Compound  Space group  Case  Method  Remark  E_f [eV]
Cr3GaTiSe8  R3m  neutral Cr vacancy, 26-atom cell, from the pure elements  HSE06  doubtful: it includes the strain energy of another functional's geometry  4.76
ordered La4Si0.5Ge2.5  I-4  neutral nitrogen interstitial defect (N_i), 28-atom cell, from the pure elements  GAM  doubtful: it includes the strain energy of another functional's geometry  -0.67
Nb5Ge  Cmmm  neutral germanium vacancy (V_Ge), 24-atom cell, Ge-rich  r²SCAN  -  3.48
GaAlS2Se  Cm  neutral sulfur vacancy (V_S) (2-fold site), 30-atom cell, from the pure elements  r²SCAN  -  2.18
Fe7Ni  I4/mmm  neutral Fe vacancy (site 1 of 3), 32-atom cell, Fe-rich  MACE-MPA-0 (machine-learned potential)  -  1.79
Sr4RuFe3O12  P4/mmm  neutral ruthenium-on-iron antisite (Ru_Fe) (site 1 of 3), 40-atom cell, from the pure elements  optPBE-vdW  doubtful: it includes the strain energy of another functional's geometry  1.02
Sr3Cu2Ge3  Cmcm  neutral strontium vacancy (V_Sr) (9-fold site), 32-atom cell, from the pure elements  PET-MAD-S 1.6 (machine-learned potential)  -  2.58
beta-dinickel diphosphate  -  neutral oxygen vacancy (V_O) (site 2 of 3), 33-atom cell, from the pure elements  N12  not the ground state; doubtful: it includes the strain energy of another functional's geometry  4.34
CuZnCr4S8  I-4m2  neutral native copper interstitial (Cu_i), 28-atom cell, from the pure elements  PBEsol  -  0.84
Hf2TaS4Se2  P3m1  neutral selenium-on-tantalum antisite (Se_Ta), 36-atom cell, from the pure elements  r²SCAN  doubtful: it includes the strain energy of another functional's geometry  3.63
MgPb3S4  R-3m  neutral sulfur vacancy (V_S) (next to 6 Pb), 32-atom cell, from the pure elements  r²SCAN  -  2.39
Pd2AuTe6  P-31m  neutral tellurium vacancy (V_Te), 27-atom cell, from the pure elements  PBEsol  -  1.35
BaPd2Ge  P6_3/mmc  neutral germanium vacancy (V_Ge), 32-atom cell, from the pure elements  LDA  doubtful: it includes the strain energy of another functional's geometry  2.79
NbMo2ReS8  Imm2  neutral native sulfur interstitial (S_i), 24-atom cell, from the pure elements  rVV10  doubtful: the cells may differ in a second way, such as a distortion that only some of them made, so their differences needn't come from the stated change  2.42
Na2Te3Mo3O16  C2  neutral Li interstitial, 24-atom cell, from the pure elements  r²SCAN  -  -1.57
In2GaAl4P7  Imm2  neutral gallium-on-phosphorus antisite (Ga_P) (next to 4 Al), 28-atom cell, from the pure elements  PBEsol  doubtful  3.38
SnGe3Si6  Cm  neutral Si vacancy (site 6 of 6), 30-atom cell, from the pure elements  r²SCAN  doubtful  3.00
KVS2O8  R-3  neutral sulfur vacancy (Vac_S), 36-atom cell, from the pure elements  PBEsol  doubtful  4.34
ordered WSe1.5Te0.5  P-6m2  neutral tungsten-on-tellurium antisite (W_Te), 48-atom cell, from the pure elements  PET-MAD-S 1.6 (machine-learned potential)  doubtful: it includes the strain energy of another functional's geometry  3.75
niobium digermanide (NbGe2)  P6_422  neutral niobium-on-germanium antisite (Nb_Ge), 27-atom cell, Ge-rich  PET-OMAD-S (machine-learned potential)  -  2.62
SrNiGa3  I4mm  neutral boron interstitial defect (B_i), 25-atom cell, from the pure elements  BEEF-vdW  doubtful: it includes the strain energy of another functional's geometry  1.65
YNi4Cu8  C2/m  neutral nickel-on-copper antisite (Ni_Cu) (14-fold site), 26-atom cell, from the pure elements  LDA  doubtful: it includes the strain energy of another functional's geometry  0.03
ZrNb5N6  R32  neutral Nb vacancy (site 2 of 2), 48-atom cell, from the pure elements  r²SCAN  -  1.81
Y5Au2Sb  I4/mcm  neutral native yttrium interstitial (Y_i), 32-atom cell, from the pure elements  r2SCAN+D3(BJ)  -  3.35
Mg2HgZn2Se5  Cm  neutral Se vacancy (next to 3 Hg and 1 Mg), 30-atom cell, from the pure elements  SOGGA  doubtful: it includes the strain energy of another functional's geometry  1.83
Cu9ZnGa2  P4/mmm  neutral zinc-on-copper antisite (Zn_Cu) (site 1 of 4), 48-atom cell, from the pure elements  SOGGA  doubtful: it includes the strain energy of another functional's geometry  -0.06
Zr3Mn2Au  P4/mmm  neutral manganese-on-zirconium antisite (Mn_Zr) (13-fold site), 24-atom cell, from the pure elements  PET-OMat-S (machine-learned potential)  -  1.25
In3Ga2As4Sb  Cm  neutral F interstitial, 30-atom cell, from the pure elements  LDA  doubtful: it includes the strain energy of another functional's geometry  -1.90
double perovskite CaHe2ZrF6  -  neutral zirconium vacancy (V_Zr), 40-atom cell, from the pure elements  r2SCAN+D3(BJ)-ATM  doubtful: the cell's symmetry or starting geometry may have kept it from a lower structure  26.02
VW  Pm-3m  neutral tungsten vacancy (Vac_W), 32-atom cell, W-rich  r2SCAN+D3(BJ)  -  4.07
Y8Si3Te3Se  R-3m  neutral tellurium vacancy (V_Te), 30-atom cell, from the pure elements  r2SCAN+D3(BJ)-ATM  -  4.29
Ca2Pd7GaP3  I-4m2  neutral palladium vacancy (V_Pd) (site 3 of 4), 26-atom cell, from the pure elements  TM  doubtful: it includes the strain energy of another functional's geometry  1.66